amorphous InGaZnO4 of low density (4.75 g/cm³), O atom (bonded to 2 In and 2 Zn; 2.71 Å from the defect) at an O vacancy (charge +2; the missing O was bonded to 1 In and 3 Zn; nearest metals In at 2.0 Å, Zn at 2.0 Å, Zn at 2.3 Å, Zn at 3.1 Å and Zn at 3.2 Å) | HSE06 on r²SCAN geometries (remark: such values missed their lab check; a learned potential made the glass) | nuclear quadrupole coupling constant C_Q of ¹⁷O -3.05 MHz